Within DFT-PBE, Hf2Zr3Al (R32) is found to have an average DOS within approximately ±0.2 eV of the Fermi level of 0.898 states/eV per atom.
CdSnAs2 (P-4m2) was studied in DFT (LDA), where its Debye temperature derived from elastic moduli equals 225.7 K. Experimentally, CdSnAs2 (I-42d) has a Debye temperature of 234 K (from lattice thermal conductivity and specific heat near 4 K).
TaWMo2 (P2/m) was studied in EAM (force field), where its average volume per atom equals 16.2 Å3/atom.
Nb2Zr3Al (R32) was studied in PET-OMat-S (machine-learned potential) (remark: without LO-TO splitting), where its ω_max(Γ) equals 295 1/cm.
CsSrWNbO6 (F-43m) was studied in SevenNet-l3i5 (machine-learned potential) (remark: without LO-TO splitting), where its ω_max(Γ) equals 594 1/cm.
Within GFN1-xTB (tight binding), Ge5Si3 (P3m1) ((0001) in-plane biaxial strain of +2.4%) is found to have an average volume per atom of 24.2 Å3/atom.
monoclinic AgO ((001) in-plane biaxial strain of +1.6%) was studied in DFT-PBE, where its distance from Ag to its farthest first-shell neighbor equals 2.130 Å and its perpendicular strain ε⊥ along the (001) normal equals -1.436 %.
Within PET-OMAD-S+D3(BJ) (machine-learned potential), InGaS2 (P-3m1) ((0001) plane strained biaxially by +1.5%, remaining dimensions unchanged) is found to have an E_strained − E_unstrained of 3.796 meV/atom and a ⟨σ∥⟩ (tension positive) of 1.745 GPa.
B1 LiCl was studied in PBE+SOC, where its theoretical minimum vertical band gap equals 6.208 eV. When LiCl (Fm-3m) is measured, the band gap is 9.3 eV (NaCl structure).
Within PBE+D3(BJ), SnGe3 (P3m1) is found to have an E_form of 0.07 eV/atom.
Within PET-OMat-S (machine-learned potential), ScInN2 (Amm2) is found to have an average volume per atom of 12.3 Å3/atom.
CsCl-type RuSi (Pm-3m) ((110) plane strained biaxially by +3%, remaining dimensions unchanged) was studied in DFT-PBEsol, where its mean nearest-neighbor separation equals 2.546 Å, its minimum first-shell coordination distance d_min of Ru equals 2.546 Å and its distance from Ru to its farthest first-shell neighbor equals 2.596 Å.